monoclinic TlSr2MoReTcO12 (No. 15) | DFT (r2SCAN) | density: 5.61 g/cm³ | energy relative to competing phases: 12 meV atom⁻¹ | E_coh per atom: 5.51 eV per atom
rhombohedral Y3As5O12 (4-3-11) surface (No. 146) | DFT (r2SCAN) (remark: perhaps lowered by a distortion) | E_surf: 0.72 J/m²
orthorhombic In15NbMo8O48 (No. 35) | r²SCANh | density: 6.37 g/cm³ | energy relative to competing phases: 51 meV atom⁻¹
Y4PbSb3 (I4/mmm), interstitial H | r²SCAN+rVV10 | binding energy E_b of one inserted H atom: -0.11 eV | volume occupied by a single inserted H atom: 1.6 Å^3 | H-induced change in net cell magnetic moment (one atom added): 0.00 μ_B
rhombohedral TlPrS2 (0001) surface (No. 166) | the study of adsorption in HSE06+D4 (starting from r²SCAN+rVV10's structures) | HSE06-D4 adsorption energy of CO: -0.28 eV
TiTaFeCoAs2 (Pmm2) | DFT (r2SCAN) | volume: 14.8 A^3/atom
rhombohedral ordered GaGe0.5Si0.5Te (11-20) surface (No. 160) | r²SCAN+rVV10 | E_surf: 0.81 J/m²
hexagonal Zr3WC4 (No. 194) | DFT (r2SCAN) | energy relative to competing phases: 24 meV atom⁻¹
monoclinic CeThTi6O16 (No. 8) | DFT (r2SCAN) | optical dielectric constant: 5.80 | lowest zone-centre optical mode frequency: 51 1/cm | highest Γ-point phonon frequency including LO–TO splitting: 904 1/cm
tetragonal Ti3Co2Au2 (0 0 1) surface (No. 139) | DFT (r2SCAN) | E_vac − E_F: 4.68 eV
cubic YScPd2 (No. 225) | DFT (LDA) | magnetic moment: 0.00 μB per atom
rhombohedral Sr2CaCd2As2Se2 (No. 166) | r²SCAN+rVV10 | volume: 26.7 A^3/atom
orthorhombic Lu3Ru2In (0 1 0) surface (No. 63) | RPBE | DFT-RPBE adsorption energy E_ad of molecularly adsorbed N2: -0.69 eV
trigonal Pd2PtAl6 (0001) surface (No. 164) | learned potential, on a structure that it relaxed and DFT didn't | MLIP adsorption energy of CO at the MLIP-relaxed geometry, without DFT relaxation: -0.42 eV
CuC12As4N12F31 (P1), (001) surface | r²SCAN+rVV10 | E_surf: 0.07 J/m²
orthorhombic WPt3 (No. 59) | DFT (r2SCAN) | calculated energy band gap: 0.00 eV
monoclinic Ho4Si3B8 (No. 4), without spin polarization | DFT (r2SCAN) | E_form: -0.60 eV per atom
rhombohedral Hg2Pt3S8 (No. 166) | DFT (r2SCAN) | volume: 21.2 A^3/atom
Ni2IrPt5Si8H (Cm), no spin | DFT (r2SCAN) | E_form: -0.56 eV per atom
monoclinic Ni5Pt4 (No. 12) | DFT (r2SCAN) (remark: the magnetic order is undecided) | maximum on-site magnetic moment: 1.06 μ_B | volume magnetization μ_0M: 0.58 T | absolute value of the spin polarization at E_F: 59 % | min(E_non-FM) − E_FM: 2.9 meV per magnetic atom
monoclinic Rb5SnO3 (0 1 1) surface (No. 12) | r²SCAN+rVV10 | E_surf: 0.28 J/m²
orthorhombic ordered Mg0.5Cd0.5Te (No. 33), carriers: holes | HSE06 with spin-orbit coupling where it matters, averaged at 300 K, over all directions | average effective mass of holes with the HSE06 hybrid functional: 0.85 m_e
NiRhPt2 (P4/mmm) | DFT (r2SCAN) | E_form: -0.07 eV per atom
monoclinic Pb7TcS24 (No. 8) | r²SCAN+rVV10 | volume: 25.3 A^3/atom
AgMg2GaSe4 (Pmn21) | DD-r²SCANH with spin-orbit coupling | calculated energy band gap: 3.05 eV
trigonal Mg3Sn2B4 (No. 164) | r²SCAN+rVV10 | magnetic moment: 0.00 μB per atom
Nb13Co11Ge12 (Pm), compare: mixture | RPBE | volume calculated with the RPBE functional: 14.79 A^3/atom | E_form (GGA-RPBE): -0.395 eV per atom | largest magnetic moment on any atom in GGA-RPBE: 0.00 μ_B
trigonal V10FeAl (No. 164) | DFT (r2SCAN) | density: 6.12 g/cm³ | energy relative to competing phases: 36 meV atom⁻¹ | E_coh per atom: 4.67 eV per atom | DOS at the Fermi level: 0.80 per eV per atom
orthorhombic NbSi2 (No. 63) | DFT (r2SCAN) | density: 5.50 g/cm³ | E_coh per atom: 5.65 eV per atom | DOS at the Fermi level: 0.384 per eV per atom [observed: NbSi2 (P6222): density 5.7 g/cm³ (X-ray)]
monoclinic K5NbO5 (0 2 1) surface (No. 15) | DFT (r2SCAN) (remark: perhaps lowered by a distortion) | E_surf: 0.42 J/m²
cubic Ti8Co15Si8 (1 1 0) surface (No. 216) | DFT (r2SCAN) | E_surf: 2.38 J/m²
NbPd3 (P63/mmc) | DFT (PBEsol) | E_form: -0.45 eV per atom